First-principles data

We ran PBEsol on Pd4Cu5 (space group Immm, no. 71) and found that its min. optical phonon freq. at Γ (imag. as negative) is 23.69 1/cm.

We ran SevenNet-l3i5 (machine-learned potential) on Mn3Pd11 (space group C2/m, no. 12) and found that its min. optical phonon freq. at Γ (imag. as negative) is 55.58 1/cm.

When MnWB (space group P4/mbm, no. 127) is calculated with HISS (remark: doubtful), the min. optical phonon freq. at Γ (imag. as negative) is 115.5 1/cm.

We ran MACE-MPA-0 (machine-learned potential) on CrHfF6 (space group R-3) and found that its min. optical phonon freq. at Γ (imag. as negative) is 18.89 1/cm.

We ran rigid-ion Morse (force field) on Mg6TiO8 (space group Fm-3m, no. 225) (under uniaxial strain of -1% in the [001] direction) and found that its min. optical phonon freq. at Γ (imag. as negative) is 157.0 1/cm.

We ran PET-MAD-S 1.6 (machine-learned potential) on Mg2Ge2BiSb3 (space group C2, no. 5) and found that its min. optical phonon freq. at Γ (imag. as negative) is 41.29 1/cm.

When Nb3S2 (space group I4/mmm, no. 139) is calculated with GFN1-xTB (tight binding) (remark: doubtful: it relaxed to a cell whose proportions differ from the given one's by over 8%), the min. optical phonon freq. at Γ (imag. as negative) is -90.33 1/cm.

When Nb2CoAl3 (space group R-3m, no. 166) is calculated with MACE-MPA-0 (machine-learned potential), the min. optical phonon freq. at Γ (imag. as negative) is 113.1 1/cm.

We ran SevenNet-l3i5 (machine-learned potential) on In5NPSb3 (space group Cm, no. 8) and found that its min. optical phonon freq. at Γ (imag. as negative) is 32.52 1/cm.

We ran PET-OMat-S (machine-learned potential) on Mg3Hg5S7Se (space group P3m1, no. 156) and found that its min. optical phonon freq. at Γ (imag. as negative) is 15.62 1/cm.

We ran PBEsol on Fe3GaSn2 (space group P6/mmm, no. 191) (remark: not the ground state) and found that its min. optical phonon freq. at Γ (imag. as negative) is 104.0 1/cm.

When Ca2Ag8BiSb (space group P-4m2) is calculated with MACE-MPA-0 (machine-learned potential), the min. optical phonon freq. at Γ (imag. as negative) is 37.03 1/cm.